Calculated properties

r2SCAN on HSE06 geometries predicts that Zr_Al in AlN (charge 0, spin 1/2, about Cs symmetry, nucleus: N with 3 Al at 1.85 to 1.87 Å and 1 Zr at 2.13 Å, 2.13 Å from the atom with the most spin) (remark: the sign means little, as η is near 1) has an e²Qq/h (¹⁴N) of 0.55 MHz.
r2SCAN on HSE06 geometries gives the F_O–N_O complex in theta-Al2O3 (charge -1, spin 1/2, on the O site with 3 Al at a mean 1.83 Å and the O site with 4 Al at a mean 1.93 Å, about C1 symmetry, nucleus: N with 4 Al at 1.81 to 1.91 Å, part of the defect, 4.23 Å from the atom with the most spin) (remark: this charge is never the stable one) an e²Qq/h (¹⁴N) of -0.59 MHz and a Voronoi atomic spin population ρ of 0.002 electrons.
DD-PBE0 on HSE06 geometries predicts that the Mg_B–Mg_B complex in BN (space group F-43m) (charge 0, spin 1, about C2v symmetry, nucleus: N with 2 B at 1.46 to 1.47 Å and 2 Mg at 1.86 Å, with the most spin) (remark: probably depends on the cell's size; the sign means little, as η is near 1) has an e²Qq/h (¹⁴N) of -3.18 MHz.
PBEsol on HSE06 geometries gives the N_O–Y_Ge complex in α-quartz GeO2 (space group P3_121) (charge +1, spin 1/2, about C1 symmetry, nucleus: N with 1 O at 1.33 Å, 1 Ge at 1.89 Å and 1 Y at 2.37 Å, part of the defect and with the most spin) (remark: a lower, rearranged state exists; the sign means little, as η is near 1) an e²Qq/h (¹⁴N) of -4.03 MHz.